Simulation summary

formula	system	theory	remark	result
non-crystalline In–Ga–Zn oxide with [In]:[Ga]:[Zn] = 1:4:1	O atom (bonded to 3 Ga at 1.80 to 2.18 Å), quenched, defect-free, sample ID 7	r2SCAN with semicore states	such values missed their lab check; a learned potential made the glass	C_Q(¹⁷O) 5.37 MHz
non-crystalline In–Ga–Zn oxide with [In]:[Ga]:[Zn] = 4:1:1	O atom (bonded to 3 In; 3.76 Å from the defect) at an O vacancy with one H 2.6 Å away (charge -1; as H on metal; the missing O was bonded to 3 In and 1 Zn; the metals nearest to the vacant site are Ga at 1.7 Å, In at 1.7 Å, In at 2.5 Å, In at 2.9 Å and Zn at 3.2 Å)	r2SCAN	such values missed their lab check; a learned potential made the glass; metals trap two of the electrons, and in HSE06 such forms are almost never as stable as charge +1	C_Q(¹⁷O) 5.86 MHz; η (EFG) 0.66
amorphous In-Ga-O with In:Ga = 1:5	O atom (bonded to 2 Ga; 2.79 Å from the defect) at an O vacancy holding one H (charge -1; as H on metal; the missing O was bonded to 1 In and 2 Ga; nearest metals In at 1.8 Å, Ga at 2.0 Å, Ga at 2.2 Å, Ga at 3.3 Å and Ga at 3.5 Å)	r2SCAN	such values missed their lab check; a learned potential made the glass; metals trap two of the electrons, and in HSE06 such forms are almost never as stable as charge +1	C_Q(¹⁷O) -5.94 MHz; η (EFG) 0.69
non-crystalline In–Ga–Zn oxide with [In]:[Ga]:[Zn] = 1:3:2	O atom (bonded to 1 In, 2 Ga and 1 Zn; 2.68 Å from the defect) at interstitial H (charge -1; as a hydroxyl; nearest metals Ga at 2.4 Å, Zn at 2.5 Å, In at 2.6 Å, Zn at 2.8 Å and Zn at 2.8 Å)	LAK on r2SCAN geometries	such values missed their lab check; a learned potential made the glass; metals trap two of the electrons, and in HSE06 such forms are almost never as stable as charge +1	C_Q(¹⁷O) -2.92 MHz
non-crystalline In–Ga–Zn oxide with [In]:[Ga]:[Zn] = 2:1:2	O atom (bonded to 1 In and 3 Zn; 3.34 Å from the defect) at interstitial H (charge +1; as a hydroxyl; nearest metals Zn at 2.5 Å, Zn at 2.6 Å, In at 2.8 Å, In at 2.8 Å and In at 3.2 Å)	LAK on r2SCAN geometries	such values missed their lab check; a learned potential made the glass; includes a lasting rearrangement of the glass	C_Q(¹⁷O) -2.72 MHz
amorphous Ga-Zn oxide (Ga:Zn = 5:1)	O atom (bonded to 2 Ga and 1 Zn at 1.82 to 1.94 Å), defect-free, quenched sample 3	r2SCAN with semicore states	such values missed their lab check; a learned potential made the glass	C_Q(¹⁷O) 5.37 MHz
Ga₂O₃ (amorphous)	O atom (bonded to 4 Ga; to 3 Ga without the defect; 2.11 Å from the defect) at an O vacancy holding one H (charge -1; as H on metal; the missing O was bonded to 3 Ga; nearest metals Ga at 1.7 Å, Ga at 1.7 Å, Ga at 2.0 Å, Ga at 3.3 Å and Ga at 3.3 Å)	r2SCAN	such values missed their lab check; a learned potential made the glass; metals trap two of the electrons	C_Q(¹⁷O) 3.42 MHz; η (EFG) 0.29
amorphous Ga-Zn oxide (Ga:Zn = 1:5)	O atom (bonded to 1 Ga and 3 Zn at 1.89 to 2.25 Å), defect-free, quenched sample 3	r2SCAN with semicore states	such values missed their lab check; a learned potential made the glass; the sign means little, as η is near 1	C_Q(¹⁷O) -2.81 MHz
amorphous Ga-Zn oxide (Ga:Zn = 2:1)	O atom (bonded to 2 Ga and 1 Zn; 2.67 Å from the defect) at an O vacancy holding two H (charge +2; as one H on metal and a hydroxyl; the missing O was bonded to 2 Ga and 1 Zn; nearest metals Ga at 1.8 Å, Ga at 1.9 Å, Zn at 3.2 Å, Ga at 3.4 Å and Ga at 3.5 Å)	LAK on r2SCAN geometries	such values missed their lab check; a learned potential made the glass	C_Q(¹⁷O) 4.62 MHz
amorphous In-Ga-O with In:Ga = 1:1	O atom (bonded to 1 In and 2 Ga; 3.55 Å from the defect) at an O vacancy (charge +2; the missing O was bonded to 2 In and 1 Ga; nearest metals In at 2.1 Å, In at 2.7 Å, Ga at 3.0 Å, Ga at 3.0 Å and Ga at 3.2 Å)	LAK on r2SCAN geometries	such values missed their lab check; a learned potential made the glass; includes a lasting rearrangement of the glass	C_Q(¹⁷O) 4.92 MHz
non-crystalline In–Ga–Zn oxide with [In]:[Ga]:[Zn] = 2:3:1	O atom (bonded to 2 In and 1 Ga; 3.76 Å from the defect) at an O vacancy (charge +2; the missing O was bonded to 1 In and 2 Ga; nearest metals Ga at 2.2 Å, In at 2.2 Å, Ga at 2.8 Å, Zn at 3.0 Å and In at 3.1 Å)	r2SCAN	such values missed their lab check; a learned potential made the glass	C_Q(¹⁷O) 5.03 MHz; η (EFG) 0.41
InGaZnO₄ (amorphous, quench rate = 270 K/ps)	O atom (bonded to 1 In, 1 Ga and 1 Zn; 3.78 Å from the defect) at an O vacancy (charge +2; the missing O was bonded to 1 In and 2 Ga; nearest metals Ga at 2.0 Å, In at 2.1 Å, In at 2.8 Å, Ga at 3.0 Å and Ga at 3.1 Å)	LAK on r2SCAN geometries	such values missed their lab check; a learned potential made the glass	C_Q(¹⁷O) 5.34 MHz
non-crystalline In–Ga–Zn oxide with [In]:[Ga]:[Zn] = 3:1:1	O atom (bonded to 2 In and 1 Zn; 3.44 Å from the defect) at an O vacancy (charge +2; the missing O was bonded to 2 In and 1 Ga; nearest metals Ga at 1.8 Å, In at 2.0 Å, In at 2.5 Å, In at 3.4 Å and Zn at 3.5 Å)	HSE06 on r2SCAN geometries	such values missed their lab check; a learned potential made the glass; includes a lasting rearrangement of the glass; the sign means little, as η is near 1	C_Q(¹⁷O) -4.95 MHz
amorphous Ga-Zn-O with Ga:Zn = 1:2	O atom (bonded to 3 Zn; to 4 Zn without the defect; 3.97 Å from the defect) at an O vacancy with one H 3.9 Å away (charge -1; as H on metal; the missing O was bonded to 1 Ga and 3 Zn; the metals nearest to the vacant site are Zn at 1.5 Å, Zn at 1.6 Å, Zn at 1.8 Å, Zn at 2.0 Å and Zn at 3.3 Å)	LAK on r2SCAN geometries	such values missed their lab check; a learned potential made the glass; metals trap two of the electrons, and in HSE06 such forms are almost never as stable as charge +1	C_Q(¹⁷O) 3.98 MHz
amorphous In-Zn-O with In:Zn = 1:2	O atom (bonded to 4 Zn; 3.05 Å from the defect) at an O vacancy (charge +2; the missing O was bonded to 2 In and 2 Zn; nearest metals Zn at 2.2 Å, In at 2.5 Å, Zn at 2.6 Å, In at 2.6 Å and Zn at 3.3 Å)	HSE06 on r2SCAN geometries	such values missed their lab check; a learned potential made the glass	C_Q(¹⁷O) -3.06 MHz
amorphous In-Ga-O with In:Ga = 1:2	O atom (bonded to 1 In and 2 Ga at 1.83 to 2.17 Å), quenched, defect-free, sample ID 6	LAK on r2SCAN geometries	such values missed their lab check; a learned potential made the glass	C_Q(¹⁷O) -5.39 MHz
amorphous In-Zn oxide (In:Zn = 2:1)	O atom (bonded to 3 In at 2.09 to 2.17 Å), defect-free, quenched sample 3	LAK on r2SCAN geometries	such values missed their lab check; a learned potential made the glass	C_Q(¹⁷O) -4.10 MHz
amorphous In-Zn-O with In:Zn = 1:5	O atom (bonded to 1 In and 3 Zn; 3.76 Å from the defect) at interstitial H (charge -1; as a hydroxyl; nearest metals Zn at 2.4 Å, Zn at 2.4 Å, Zn at 2.5 Å, Zn at 2.6 Å and Zn at 2.6 Å)	HSE06 on r2SCAN geometries	such values missed their lab check; a learned potential made the glass; it may ionize in a larger cell; metals trap two of the electrons, and in HSE06 such forms are almost never as stable as charge +1; includes a lasting rearrangement of the glass	C_Q(¹⁷O) -3.08 MHz
non-crystalline In–Ga–Zn oxide with [In]:[Ga]:[Zn] = 3:2:1	O atom (bonded to 3 In and 1 Zn; 2.79 Å from the defect) at an O vacancy (charge 0; the missing O was bonded to 1 Ga and 3 Zn; nearest metals Zn at 1.6 Å, Ga at 1.7 Å, Zn at 2.3 Å, Zn at 2.5 Å and In at 3.2 Å)	r2SCAN	such values missed their lab check; a learned potential made the glass	C_Q(¹⁷O) -2.67 MHz; η (EFG) 0.72
amorphous In-Ga-Zn oxide (In:Ga:Zn = 2:1:1)	O atom (bonded to 3 In and 1 Zn; 3.89 Å from the defect) at an O vacancy with one H 2.9 Å away (charge -1; as H on metal; the missing O was bonded to 2 In, 1 Ga and 1 Zn; the metals nearest to the vacant site are Ga at 1.6 Å, In at 1.9 Å, Zn at 2.3 Å, In at 2.3 Å and Zn at 3.0 Å)	LAK on r2SCAN geometries	such values missed their lab check; a learned potential made the glass; it may ionize in a larger cell; metals trap two of the electrons, and in HSE06 such forms are almost never as stable as charge +1	C_Q(¹⁷O) -1.39 MHz
amorphous In-Zn-O with In:Zn = 5:1	O atom (bonded to 2 In and 2 Zn at 1.97 to 2.22 Å), quenched, defect-free, sample ID 4	LAK on r2SCAN geometries	such values missed their lab check; a learned potential made the glass	C_Q(¹⁷O) 2.93 MHz
non-crystalline In–Ga–Zn oxide with [In]:[Ga]:[Zn] = 5:1:3	O atom (bonded to 3 In and 1 Zn; 2.70 Å from the defect) at an O vacancy holding one H (charge -1; as H on metal; the missing O was bonded to 4 In; nearest metals In at 1.7 Å, In at 1.8 Å, In at 2.2 Å, In at 2.4 Å and Zn at 3.2 Å)	r2SCAN	such values missed their lab check; a learned potential made the glass; it may ionize in a larger cell; metals trap two of the electrons, and in HSE06 such forms are almost never as stable as charge +1; the sign means little, as η is near 1	C_Q(¹⁷O) -3.51 MHz; η (EFG) 0.96
non-crystalline In–Ga–Zn oxide with [In]:[Ga]:[Zn] = 3:1:2	O atom (bonded to 2 In, 1 Ga and 1 Zn; 3.16 Å from the defect) at an O vacancy with one H 2.0 Å away (charge -1; as H on metal; the missing O was bonded to 3 In; the metals nearest to the vacant site are In at 1.7 Å, In at 1.7 Å, In at 2.2 Å, Ga at 3.6 Å and Ga at 3.6 Å)	r2SCAN	such values missed their lab check; a learned potential made the glass; metals trap two of the electrons, and in HSE06 such forms are almost never as stable as charge +1	C_Q(¹⁷O) 4.35 MHz; η (EFG) 0.45
non-crystalline In–Ga–Zn oxide with [In]:[Ga]:[Zn] = 1:3:6	O atom (bonded to 2 Ga and 1 Zn at 1.85 to 1.96 Å), quenched, defect-free, sample ID 8	r2SCAN with semicore states	such values missed their lab check; a learned potential made the glass	C_Q(¹⁷O) 4.96 MHz
non-crystalline In–Ga–Zn oxide with [In]:[Ga]:[Zn] = 2:1:3	O atom (bonded to 1 In and 3 Zn; 2.95 Å from the defect) at an O vacancy holding one H (charge +1; as H on metal; the missing O was bonded to 4 In; nearest metals In at 2.1 Å, In at 2.2 Å, In at 2.4 Å, In at 2.7 Å and Zn at 3.0 Å)	r2SCAN	such values missed their lab check; a learned potential made the glass	C_Q(¹⁷O) 1.92 MHz; η (EFG) 0.81
non-crystalline In–Ga–Zn oxide with [In]:[Ga]:[Zn] = 1:2:1	O atom (neighbours Ga at 1.93 Å (which has 4 O), Ga at 1.93 Å (4 O), Zn at 1.99 Å (4 O), Zn at 2.20 Å (4 O); 2.36 Å from the defect) at an O vacancy (charge +2; the missing O was bonded to 1 In, 2 Ga and 1 Zn; nearest metals In at 2.2 Å, Ga at 2.3 Å, Ga at 2.3 Å, Zn at 2.4 Å and Ga at 3.2 Å)	LAK on r2SCAN geometries	such values missed their lab check; a learned potential made the glass; includes a lasting rearrangement of the glass; the sign means little, as η is near 1	C_Q(¹⁷O) 1.94 MHz; η (EFG) 0.97
amorphous In-Zn oxide (In:Zn = 1:3)	O atom (bonded to 1 In and 3 Zn; 3.13 Å from the defect) at an O vacancy (charge 0; the missing O was bonded to 1 In and 3 Zn; nearest metals Zn at 1.5 Å, Zn at 1.5 Å, In at 2.1 Å, Zn at 2.5 Å and Zn at 3.0 Å)	r2SCAN	such values missed their lab check; a learned potential made the glass; it may ionize in a larger cell	C_Q(¹⁷O) 2.19 MHz; η (EFG) 0.75
In₂O₃ (amorphous)	O atom (bonded to 3 In at 2.06 to 2.12 Å) (the lower in coupling of 2 such), quenched, defect-free, sample ID 6	r2SCAN with semicore states	such values missed their lab check; a learned potential made the glass	C_Q(¹⁷O) 4.96 MHz